HfTaC2 (P2/m), P2/m order; r2SCAN meta-GGA; volume 11.7 Å³/atom
ordered ScPSe₀.₅S₁.₅Te, atomically thin sheet; HSE06 hybrid DFT; calculated band gap 1.45 eV
BiSc₂AlO₆ (R3); r2SCAN meta-GGA; volume 12.0 Å³/atom
In4P2AsSb (P-4m2), at 6 GPa; MACE-MPA-0 (machine-learned potential); volume 27.0 Å³/atom
LaMnBiO (P4/nmm), at a pressure of 4 GPa; DFT (PBEsol) (remark: doubtful: the gap is so narrow that the bands may be inverted); mean electron mass 8.55 m_e
MoSeS (C2/m), +1% biaxial strain in the (100) plane; SevenNet-0+D3(BJ) (machine-learned potential); energy relative to the unstrained cell 2.604 meV/atom; mean in-plane stress, positive in tension 2.179 GPa
NaPF6 (R-3); DFT (PBEsol) (remark: doubtful); lowest optical phonon at the zone centre (negative if imaginary) 66.14 cm⁻¹
Fe₄CdB₄Pb (Cmmm), at a pressure of 8 GPa; DFT (PBE); volume 10.6 Å³/atom